DFT results

[RPBE//rev-vdW-DF2] Ti5Si3 [P63/mcm], (10-10) surface, outer planes as cut: Si2/Ti2/Ti2/Ti2Si2 at depths of 0.0/0.4/0.9/2.5 Å (remark: not checked against measurements): surface energy = 1.96 J/m2
[PBEsol on r²SCAN+rVV10 geometries] free-standing ZrO₂ slab (parent phase: non-polar orthorhombic Pbcn, orientation: (001), cation layers: 6), 2 adsorbed H₂O per face per 28 Å² surface unit cell, indices based on a 5.0 × 5.6 × 5.2 Å unit cell (remark: the same calculation in r2SCAN+rVV10 missed its lab check; the Pbcn crystal isn't quite a minimum; it may have no barrier to the lower form; only metastable): surface energy (mean of both faces, relative to the crystal and free H2O at 0 K) = -0.30 J/m2
[RPBE on rescaled PBEsol geometries] Mo [Im-3m], (411) surface, unreconstructed, vicinal to (211) (remark: not checked against measurements): surface energy = 2.92 J/m2; vs experimental value: Mo (bcc, Im-3m): mean surface energy 2.2 J/m²
[one-shot HSE06 on r²SCAN+rVV10 orbitals and geometries] a free-standing (111) film of 8 cation layers cut from cubic (fluorite, Fm-3m) CeO2, bare (remark: not checked against measurements): surface energy (mean of both faces) = 0.80 J/m2, energy relative to the bulk cubic (fluorite, Fm-3m) phase = 158.7 meV per cation